DFT results

Within r2SCAN with HSE06 band edges, the Gd3Si5/Si (110) interface, with interfacial As (remark: this method failed its lab check; 4f levels left out) is found to have an electron barrier of 0.25 eV and a hole barrier of 0.87 eV.

the Mg2Y/3C-SiC (100) interface was studied in r2SCAN meta-GGA, where its interface energy equals 1.17 J/m².